Computed values

Calculations on the Ta-Mo-Fe compound Ta$_{4}$Mo$_{3}$Fe (space group Pmmm) with r²SCAN yield a Fe spin moment magnitude (with SOC) of 1.62 Bohr magnetons.
Calculations on C$_{30}$H$_{28}$CuN$_{8}$O$_{6}$S$_{2}$ (space group P$\bar{1}$) with r2SCAN+rVV10 yield a bulk modulus B of 12 GPa.
With r2SCAN+rVV10, we obtain for C$_{6}$H$_{6}$CuIN$_{2}$O (space group P2$_{1}$/c) an elastic stiffness constant C$_{44}$ of 5.8 GPa, an elastic stiffness constant C$_{55}$ of 11.1 GPa, an elastic stiffness constant C$_{66}$ of 5.8 GPa, an elastic stiffness constant C$_{15}$ of 6.1 GPa, an elastic stiffness constant C$_{25}$ of 1.0 GPa and an elastic stiffness constant C$_{35}$ of 8.1 GPa.
With r²SCAN, we obtain for lutetium bismuth oxide (LuBiO$_{4}$) (space group P2$_{1}$/c) an electron DOS mass m$_{de}$ of 0.35 m_e, a 300 K effective density of conduction-band states N$_{C}$ of 5.3e+18 per cm³, an energy difference between the first and second conduction bands of 1.33 eV, a m$_{h}$* of 4.4 m_e, a density of states effective mass of holes of 6.6 m_e and an effective density of states for holes at T = 300 K of 4.3e+20 per cm³.
Calculations on the Ti-Fe-Ni compound TiFeNi$_{6}$ (space group P4/mmm) with r²SCAN yield a Ti 3d partial density of states at the Fermi level per eV per Ti atom of 0.18, a Fe 3d partial density of states at the Fermi level per eV per Fe atom of 0.18 and a Ni 3d partial density of states at the Fermi level per eV per Ni atom of 0.66.
With r²SCAN, we obtain for the Ba-Al-Bi compound Ba$_{5}$Al$_{5}$Bi (space group P$\bar{6}$m2) a bulk modulus B of 31 GPa.
Calculations on the Ba-Pt-Ag compound Ba$_{6}$Pt$_{3}$Ag (space group P2$_{1}$/m) with r²SCAN yield a density of states at the Fermi level with spin-orbit coupling of 0.64 per eV per atom.
With r²SCAN, we obtain for Y2GaGe (space group Amm2) an average volume of yttrium atoms by Bader partitioning of 17.6 Å3, an average volume of gallium atoms by Bader partitioning of 27.6 Å3 and an average volume of germanium atoms by Bader partitioning of 30.0 Å3.
With r²SCAN, we obtain for Ag9Ge2O8(NO3) (space group P1) an electron DOS mass m$_{de}$ of 0.56 m_e, a 300 K effective density of conduction-band states N$_{C}$ of 1e+19 per cm³, an energy difference between the first and second conduction bands of 2.06 eV, a m$_{h}$* of 6.2 m_e, a density of states effective mass of holes of 8.6 m_e and an effective density of states for holes at T = 300 K of 6.3e+20 per cm³.
With r²SCAN, we obtain for the Hf-Sn compound Hf$_{5}$Sn$_{4}$ (space group P6$_{3}$/mcm) an elastic stiffness constant C$_{11}$ of 214 GPa, an elastic stiffness constant C$_{12}$ of 81.3 GPa, an elastic stiffness constant C$_{13}$ of 59.4 GPa, an elastic stiffness constant C$_{33}$ of 241 GPa and an elastic stiffness constant C$_{44}$ of 62.9 GPa.
With r2SCAN+U, we obtain for strontium cerium vanadium oxide (SrCe$_{3}$V$_{4}$O$_{16}$) (space group P$\bar{4}$m2) a shortest V–O distance of 1.69 Å, a shortest Ce–O distance of 2.38 Å and a shortest Sr–O distance of 2.46 Å.
With r²SCAN, we obtain for the Mg-Pd-In compound Mg$_{6}$PdIn$_{3}$ (space group P2$_{1}$/m) an average Bader charge of Mg of 1.39 e, an average Bader charge of Pd of -3.69 e and an average Bader charge of In of -1.56 e.
Calculations on the Ti-Nb-Ru compound Ti$_{5}$NbRu$_{6}$ (space group Immm) with r²SCAN yield an absorption cross section per unit volume of a small sphere in water from 400 to 700 nm of 6.3 μm²/μm³ and an absorption cross section per unit volume of a small sphere in water from 700 to 1350 nm of 3.4 μm²/μm³.
Calculations on strontium aluminum boride (SrAl$_{2}$B$_{28}$) (space group P1) with r²SCAN yield an energy above hull (E$_{hull}$) of 4 meV atom⁻¹, an atomization energy per atom of 6.02 eV per atom and a crystal density of 2.93 g/cc.
Calculations on Nb3V8Sn (space group P3m1) with r²SCAN yield a CIELAB lightness L* of 81, an a* of 0.00, a b* value of 0.00 and a C* (CIELAB color) of 1.
With GW (G0W0@HSE06), we obtain for copper magnesium indium selenide (CuMg$_{2}$InSe$_{4}$) (space group Cm) a quasiparticle renormalization factor Z at the VBM of 0.75 and a spectral weight of the quasiparticle peak at the CBM of 0.80.
Calculations on Rb3Li2UCl9 (space group P-3m1) with r2SCAN+U yield an electron effective mass m* of 11.00 m_e.
Calculations on C$_{20}$H$_{17}$N$_{3}$O$_{3}$ (space group P1) with r2SCAN+rVV10 yield an effective mass m$_{n}$* for electrons 9° away from [11$\bar{1}$] of 5.5 m_e and an effective mass m$_{n}$* for electrons 6° away from [011] of 31 m_e.
Calculations on RhSbSe (space group Pca2$_{1}$) with r2SCAN shifted to the HSE06 gap yield a calculated absorption onset relative to the band gap of 0.41 eV, a direct optical absorption onset E$_{onset}$ at 10 μm⁻¹ of 1.74 eV, an α$_{direct}$ at λ = 589 nm of 24 per μm and a maximum theoretical PV efficiency for a 0.5-micrometer-thick absorber (direct absorption only) of 21.7 %.
Calculations on the Y-Mg-Ag-Zn compound YMg$_{2}$Ag$_{4}$Zn (space group R$\bar{3}$m) with r²SCAN yield an electron occupation of the 4d subshell per yttrium atom of 2.3, a barycentre of the filled part of the Y 4d band referenced to the Fermi energy of -1.79 eV, an electron occupation of the 4d subshell per silver atom of 9.8, a barycentre of the filled part of the Ag 4d band referenced to the Fermi energy of -5.28 eV, an electron occupation of the 3d subshell per zinc atom of 10 and a barycentre of the filled part of the Zn 3d band referenced to the Fermi energy of -7.62 eV.
With r²SCAN, we obtain for the Mg-Rh-Zn compound MgRhZn$_{4}$ (space group Pmma) an imaginary dielectric function ε$_{2}$ (interband only) at 0.5 eV of 92, an imaginary dielectric function ε$_{2}$ (interband only) at 0.75 eV of 60, an imaginary dielectric function ε$_{2}$ (interband only) at 1 eV of 44, an imaginary dielectric function ε$_{2}$ (interband only) at 1.25 eV of 33, an imaginary dielectric function ε$_{2}$ (interband only) at 1.5 eV of 23 and an imaginary dielectric function ε$_{2}$ (interband only) at 2 eV of 14.
With r²SCAN, we obtain for the Ta-Rh-Zn compound TaRh$_{6}$Zn$_{5}$ (space group Cmmm) a plasma energy ħω_p of 4.12 eV, a √⟨v_F²⟩ of 4.98 ×10⁵ m/s, a λ × ρ$_{0}$ of 15.7 ×10⁻¹⁶ Ω m², a minimum plasma energy ħω_p of 3.69 eV, a highest plasma frequency ω$_{p}$ in any direction of 4.87 eV and a ρλ product along the best axis of 12.1 ×10⁻¹⁶ Ω m².
With r2SCAN+rVV10, we obtain for Hg3ZrO2F6 (space group P-3m1) an electron DOS mass m$_{de}$ of 0.70 m_e, a 300 K effective density of conduction-band states N$_{C}$ of 1.5e+19 per cm³, an energy difference between the first and second conduction bands of 3.12 eV, a m$_{h}$* of 2.5 m_e, a density of states effective mass of holes of 2.8 m_e and an effective density of states for holes at T = 300 K of 1.2e+20 per cm³.
Calculations on the Co-Al compound Co$_{7}$Al (space group Fm$\bar{3}$m) with r²SCAN yield a local magnetic moment on Al of -0.08 Bohr magnetons.